Computed values

CuGaI4 (P-42c) / r²SCAN / high-frequency dielectric constant ε∞ (r2SCAN): 4.91
ordered Cd0.5Zn0.5Te (I-42d, tetragonal) / r²SCAN / high-frequency dielectric constant ε∞ (r2SCAN): 7.71
AlNdO4Sr (I4mm, tetragonal) / r²SCAN / high-frequency dielectric constant ε∞ (r2SCAN): 3.96
BaCuDyTe3 (Cmcm, orthorhombic) / r²SCAN / high-frequency dielectric constant ε∞ (r2SCAN): 8.03
Ge4Se6Si (Cc, monoclinic) / r²SCAN / high-frequency dielectric constant ε∞ (r2SCAN): 9.22
GaInS3 (Cmc21, orthorhombic) / r²SCAN / high-frequency dielectric constant ε∞ (r2SCAN): 5.94
O2Ti (P-3m1, trigonal) / r²SCAN / high-frequency dielectric constant ε∞ (r2SCAN): 5.07; vs measured: O2Ti (rutile, P42/mnm): electronic permittivity 7.37 (weighted mean over directions)
Ga2GeN4Zn (Pmn21, orthorhombic) / r²SCAN / high-frequency dielectric constant ε∞ (r2SCAN): 5.44
AlBaInTe4 (P4/nbm, tetragonal) / r²SCAN / high-frequency dielectric constant ε∞ (r2SCAN): 6.64
ordered Mg0.25Zn0.75O (Pmn21, orthorhombic) / r²SCAN / high-frequency dielectric constant ε∞ (r2SCAN): 3.78
ordered Mg0.5Hg0.5Se (I-42d, tetragonal) / r²SCAN / high-frequency dielectric constant ε∞ (r2SCAN): 6.49
La4Nb3O16V (P-4, tetragonal) / r²SCAN / high-frequency dielectric constant ε∞ (r2SCAN): 4.40